formula & symmetry & functional & KR (300 K, MLIP) [GPa] \\
\hline
monoclinic CaY2Te4 & C2/m & a learned potential, Reuss's bound at 300 K, on a structure that the potential relaxed and DFT didn't & 29.1 \\
NaCa2Al3 & P63/mmc & PET-OMat, Reuss's bound at 300 K (on a structure that the potential relaxed and DFT didn't) & 35 \\
Be2V3F13 & R-3m & PET-OMat, Reuss's bound at 300 K (on a structure that the potential relaxed and DFT didn't) & 37 \\
monoclinic MnSnO4 & P2/c & PET-OMat, Reuss's bound at 300 K (on a structure that the potential relaxed and DFT didn't) & 162 \\